Computed values

## wurtzite MgO with 3 Be for Mg in 16 formula units, single quasirandom configuration, fully relaxed at zero pressure
DFT-LDA results
remark: not checked against measurements; the wurtzite cell's phonons weren't tested
energy relative to the rock-salt phase: 66.7 meV per formula unit

## wurtzite BaO, stress-free
DFT-LDA results
remark: not checked against measurements; the wurtzite cell's phonons weren't tested
energy relative to the rock-salt phase: 90.8 meV per formula unit